Computed values

Ru5Mo (#189) was studied in HSE06, where its calculated E_g equals 0.0 eV.

SnLa2BaO6 (#146) was studied in HISS+SOC, where its calculated E_g equals 5.5 eV.

Ga3ZnSc3Ge2 (#189) was studied in OFR2, where its calculated E_g equals 0.0 eV.

KInS2 (R3m) (on the lattice of TlInS2) was studied in LDA, where its calculated E_g equals 2.0 eV.